DFT results

With DD-r2SCAN, we obtain for silicon on the aluminum site (Si_Al) in α-aluminium oxide (total magnetic moment 1 μB for q = -2 and 0 μB for q = -3) (remark: such values missed their lab check) a relaxation energy (charge -2, from the geometry of charge -3) of 2.73 eV and a relaxation energy (charge -3, from the geometry of charge -2) of 1.96 eV.

Calculations on Na on Al's site in wurtzite AlN (space group P63mc) (charge +1, spin 3/2, about C3v symmetry, nucleus: N with 4 Al at 1.88 to 1.90 Å, 5.12 Å from the atom with the most spin, mean of 3 alike) with r2SCAN on HSE06 geometries yield a quadrupole coupling eQVzz/h of ¹⁴N of 0.08 MHz and a net spin on the atom (in its Voronoi cell) of 0.026 electrons.

With r2SCAN, we obtain for an In atom (bonded to 6 O; 3.70 Å from the defect) at interstitial H (charge +1; as a hydroxyl; nearest metals In at 2.6 Å, In at 2.7 Å, In at 2.7 Å, In at 2.9 Å and In at 2.9 Å) in In₂O₃ in the amorphous phase (remark: not checked against measurements; a learned potential made the glass; without the cell's charged background, about 0.2 eV higher per unit of positive charge; with the core hole its sign may differ) an initial-state In 1s binding-energy shift (relative to its element's mean in the defect-free film) of 0.27 eV and an initial-state In 1s binding-energy shift (relative to the same atom without the defect) of -0.02 eV.

Calculations on an F atom (in F2S, which has no bond to the surface; bonded to S; one of 2 alike) of reacted SF4 (split into F2S (with no bond to the surface) and 2 × F (on Si)) on Si(100)-(2×1):H,OH with one of each on every dimer and all OH along the same edge of the row (θ = 0.85 nm⁻²) with PBEsol ΔSCF on r2SCAN+rVV10 geometries (remark: not checked against measurements; the surface is metastable, as it has a lower form; other products may be lower; less sure, as electrons probably drifted into a level that the hole pulls down; a charge-transfer final state, so the main line may lie higher) yield a core-level F 1s binding-energy shift (relative to F bonded to S in gaseous SF4, a mean over 4 such atoms) of -2.56 eV.

Calculations on the etch step (*O)3Si(OCH3) + HF(g) + H2O(g) → (*O)3SiF + CH3OH(g) + H2O(g) (HF replacing OCH3, with H2O as the proton's relay) on low-cristobalite SiO₂(101) with 4.9 OCH₃ per square nanometre (in-plane cell area of 1.63 nm²) with transition-state theory on HSE06-D3(BJ)//r2SCAN+rVV10 with a ωB97M-V cluster correction (remark: r2SCAN+rVV10 missed its lab check on barriers) yield a log10 of the rate constant of crossing the barrier in s⁻¹ (from the adsorbed state, 25 °C) of -5.0, a log10 of the rate constant of crossing the barrier in s⁻¹ (from the adsorbed state, 250 °C) of 1.9 and a log10 of the rate constant of crossing the barrier in s⁻¹ (from the adsorbed state, 600 °C) of 5.5.

Calculations on an O atom (bonded to 2 Ga and 1 Zn; 2.71 Å from the defect) at an O vacancy holding one H (charge -1; as H on metal; the missing O was bonded to 3 Ga; nearest metals Ga at 1.5 Å, Ga at 2.0 Å, Zn at 2.7 Å, Ga at 2.8 Å and Zn at 3.4 Å) in amorphous Ga-Zn oxide (Ga:Zn = 2:1) with HSE06 on r2SCAN geometries (remark: such values missed their lab check; a learned potential made the glass; metals trap two of the electrons) yield a quadrupole coupling C_Q of ¹⁷O of -5.19 MHz.

With r2SCAN, we obtain for the carbon-oxygen pair (C_Ge–Oᵢ) in diamond-cubic germanium (at the measured lattice, charge 0, Cs symmetry, local vibrational mode: the 5th highest of 5) an isotope shift of the harmonic wavenumber (¹⁸O in place of ¹⁶O at the defect's O) of -11.5 cm-1.

With RPBE//rev-vdW-DF2, we obtain for the reaction H2O2* → 2 OH* on Ir(111) precovered with 2.9 CH2CHCH2 per nm² (1.03 nm² cell) (remark: it binds differently on the clean surface) an energy of the transition state less that on the clean surface, both relative to the gas of 0.39 eV.

Calculations on an O atom (bonded to 3 Al at 1.75 to 1.84 Å; 1.7 Å from the defect's centre; 2.2 Å into the amorphous Al2O3 from the interface) at an O vacancy (charge +2; 1.7 Å into the amorphous Al2O3 from the interface) in a stack of Al₂O₃/cation-terminated In₀.₅Ga₀.₅As(001) with PBEsol ΔSCF on HSE06 geometries (remark: atoms' shifts narrowly missed their lab check; one small model of the interface; the alloy is an ordered stand-in) yield a core-level O 1s binding-energy shift (relative to the same atom without the defect) of 2.68 eV, an initial-state part of the O 1s shift (relative to the same atom without the defect) of 2.31 eV and a final-state (screening) part of the O 1s shift (relative to the same atom without the defect) of 0.37 eV.

With HISS, we obtain for Ga on Sn's site in rutile SnO2 (space group P42/mnm) (net spin 1 μB at charge 0 and 0 μB at charge -1) (remark: such values missed their lab check) a vertical emission energy if radiative (electron capture at charge 0) of 1.23 eV and a vertical photoionization energy (hole release from charge 0) of 2.82 eV.

With PBEsol on HSE06 geometries, we obtain for Ag on Hf's site in HfZrO4 (space group Pc) (polar orthorhombic phase, Hf and Zr in alternate (001) planes, charge -2, spin 1/2, about C1 symmetry, nucleus: O with 2 Zr at 2.11 to 2.29 Å and 2 Hf at 2.15 to 2.24 Å, 4.5 Å from the atom with the most spin) an isotropic ¹⁷O hyperfine coupling a of -3.81 MHz, an axial ¹⁷O hyperfine coupling b (A∥ = a + 2b) of -2.47 MHz, a quadrupole coupling eQVzz/h of ¹⁷O of -1.45 MHz and a net spin on the atom (in its Voronoi cell) of 0.015 electrons.

With RPBE on r2SCAN geometries, we obtain for vacancy-mediated iron diffusion in niobium disilicide (space group P6₂22) (occupying the Nb lattice site, associated with a missing Nb atom) a magnetic moment of Fe (at the transition state) of 0.95 μB.

Calculations on the product complex of the gas-phase ligand exchange SiH2(CH2CH3)(N(CH3)2) + Zn(C2H5)2 → SiH(CH2CH3)2(N(CH3)2) + ZnH(C2H5) (singlet) with PBE0-D3(BJ)//ωB97X-D3(BJ) (remark: not checked against measurements) yield an enthalpy at 298 K relative to the separated reactants of -69.7 kJ/mol.

Calculations on a single Cu adatom on one layer of pseudomorphic Ru on Ta(110) with PBEsol (remark: not checked against measurements; the clean slab's structure differs between functionals; the added element's arrangement is assumed) yield a barrier for exchange with a surface atom of 0.570 eV.

Calculations on Na on Rh's site in RhAl (space group Pm-3m) with r2SCAN yield a Bader charge of Na of 0.72 e, a magnetic moment of Na of 0 μB, a relaxation volume of 6.2 Å³, a shortest Na-Al distance of 2.64 Å and a shortest Na-Rh distance of 2.99 Å.

Calculations on indium on the nitrogen site (In_N) in Ta₄N₃ (space group I4/mmm) (rocksalt superstructure with ordered vacancies, minimum over the inequivalent sites) with RPBE on r2SCAN geometries (remark: not checked against measurements) yield a solution energy (against bulk In and N2) of 9.73 eV.

Calculations on rutile TiO₂ with 2 Ti replaced by Zn and 4 by Sb in a supercell of 12 formula units (lowest arrangement found, stress-free, space group Cmmm, the ideal rutile cell's axes a ≤ b, single domain at 0 K and fixed strain) with r2SCAN+rVV10 with PBEsol's Born charges and ε∞ (remark: this method missed its lab check; undoped rutile TiO2 comes out much too soft) yield a mean static permittivity of 27.9, a static permittivity along a of 22.5, a static permittivity along b of 22.5 and a static permittivity along c of 38.7.

With PBE0-D3(BJ) on r2SCAN+rVV10 geometries, we obtain for the reaction Si-C + HCl → Si-Cl + H-C of one molecule with one Si-C bond in hydrogenated amorphous silicon-carbon alloy (a-SiC:H) with 42 at.% H (model composition Si₄₀C₄₄H₆₀) (one scissile bond of 1.9 Å picked for a low-energy TS, attacked Si centre bearing 4 C, departing C bearing 4 Si at 84°, 104° and 136° to the scissile bond) (remark: the glass is a bond-switching model; the highest of 2 saddles) a computed gap of the cell at Γ (at the transition state) of 3.94 eV.

Calculations on O_i near the a-HfO₂/a-Al₂O₃ interface (distance to interface 1 = 5.8 Å, in a-HfO₂, local coordination 3 Hf + 1 O at q = +2, 4 Hf at q = -2) with HSE06 (remark: one site in one model; a metastable level; this method missed its lab check) yield a transition level above valence band of amorphous HfO2 (+2/+1) of 1.28 eV, a transition level below conduction band of amorphous HfO2 (+2/+1) of 4.28 eV, a transition level above valence band of amorphous Al2O3 (+2/+1) of 1.45 eV and a transition level below conduction band of amorphous Al2O3 (+2/+1) of 3.99 eV.

With r2SCAN, we obtain for the fluorine-nitrogen pair (F_O–N_O) in tetragonal stannous oxide (charge 0, C2 symmetry, local vibrational mode: the only one) (remark: its lab check passed, but had no case like this) an isotope shift of the harmonic wavenumber (¹⁵N in place of ¹⁴N at the defect's N) of -13.2 cm-1.

With r2SCAN, we obtain for Cu dissolved in purple gold (space group Fm-3m) (chemical potentials bounded by the elemental phases or spontaneous vacancy formation, competing compounds not considered) (remark: this method missed its lab check; this route is in doubt) an equilibrium activation energy of diffusion by Al vacancies, from its most stable site (Au-rich) of 2.17 eV and an equilibrium activation energy of diffusion by Al vacancies, from its most stable site (Al-rich) of 4.54 eV.

With r2SCAN+rVV10, we obtain for a free-standing (110) film of 6 cation layers cut from tetragonal (P42/nmc) ZrO2 (indexed on a 3.6 × 3.6 × 5.2 Å cell, with 1 × (3 O replaced by 2 N) on each face per 26 Å² cell) (remark: not checked against measurements; the bare film is only metastable; it may have no barrier to the lower form; only metastable) an energy change from the bare film (per 3 O replaced by 2 N, taking up NH3 and giving off H2O, negative if favorable) of 4.988 eV and a change in ionisation energy from the bare film (from the bulk band edge, mean of both faces) of 0.19 eV.

Calculations on gallium on the phosphorus site (Ga_P) in zinc-blende gallium(III) phosphide (charge 0, spin 1, about C3v symmetry, nucleus: P with 4 Ga at 2.33 to 2.36 Å, 4.0 Å from the atom with the most spin, mean of 3 alike) with DD-PBE0 on HSE06 geometries (remark: the ground state is unsure; the isotropic part lacks core polarization) yield an isotropic ³¹P hyperfine coupling a of 6.37 MHz and an axial ³¹P hyperfine coupling b (A∥ = a + 2b) of 4.62 MHz.

With r2SCAN with half a core hole, we obtain for an O atom (neighbours Ga at 1.90 Å (which has 4 O), Zn at 1.93 Å (3 O), Zn at 2.14 Å (4 O), In at 2.19 Å (5 O)) in InGaZnO₄ in the amorphous phase (quenched structure 1, no defects, broadening of 1 eV, energy axis shifted so the ZnO peak matches experiment) (remark: not checked against measurements; a learned potential made the glass) a peak cross-section of the O K-edge absorption (1st of 3 peaks) of 1.60 Mb, a peak cross-section of the O K-edge absorption (2nd of 3 peaks) of 0.61 Mb and a peak cross-section of the O K-edge absorption (3rd of 3 peaks) of 0.57 Mb.